Calculated properties

Within DFT-LDA, tetragonal C1 N2 Nb3 in I4/mmm, No. 139 (remark: doubtful: it includes the strain energy of another functional's geometry) is found to have a formation energy of -1.17 eV per atom.

Within r2SCAN+rVV10, a sheet of 2H-SnS2 in P-3m1 (1 layer) (remark: doubtful: it includes the strain energy of another functional's geometry) is found to have a formation energy of -0.52 eV per atom.

monoclinic ordered Ta₀.₅Nb₀.₅As₂ in Cm, No. 8 was studied in DFT-LDA (remark: doubtful: it includes the strain energy of another functional's geometry), where its formation energy equals -0.56 eV per atom.

monoclinic Hf2 S6 Zr1 in C2/m, No. 12 was studied in PET-OMat-S+D3(BJ) (machine-learned potential), where its formation energy equals -1.70 eV per atom.

Within PET-MAD-S 1.6 (machine-learned potential), orthorhombic Ag1 Br2 Cl3 Li4 in Immm, No. 71 is found to have a formation energy of -1.69 eV per atom.

monoclinic Ge1 Hf1 O8 Si2 in P2₁, No. 4 was studied in DFT (PBE) (remark: doubtful: it includes the strain energy of another functional's geometry), where its formation energy equals -2.55 eV per atom.

tetragonal Ge2 W1 in I4/mmm, No. 139 was studied in DFT (PBE), where its formation energy equals 0.14 eV per atom.

YScGa2O6 in R3 was studied in MACE-MPA-0 (machine-learned potential), where its formation energy equals -2.76 eV per atom.